DFT results

Calculations on Cs2OsCl6 in Fm-3m, cubic with r²SCAN+rVV10 yield a spontaneous magnetization of 0.090 T.